With DFT-r2SCAN, we obtain for tetragonal YTaFe2 (space group #123) a Bader partial charge averaged over Y sites of 1.39 e, a Bader partial charge averaged over Ta sites of 0.75 e and a Bader partial charge averaged over Fe sites of -1.07 e.

With DFT-r2SCAN, we obtain for tetragonal Ti4Co4Si7 (space group #139) a Bader partial charge averaged over Ti sites of 1.32 e, a Bader partial charge averaged over Co sites of -0.79 e and a Bader partial charge averaged over Si sites of -0.31 e.

Calculations on rhombohedral Zr5In2C3 (space group #166) with DFT-r2SCAN yield a Bader partial charge averaged over Zr sites of 1.69 e, a Bader partial charge averaged over In sites of -0.96 e and a Bader partial charge averaged over C sites of -2.17 e.

Calculations on monoclinic Cr2TiSe6 (space group #12) with r²SCAN+rVV10 yield a Bader partial charge averaged over Cr sites of 1.20 e, a Bader partial charge averaged over Ti sites of 1.69 e and a Bader partial charge averaged over Se sites of -0.68 e.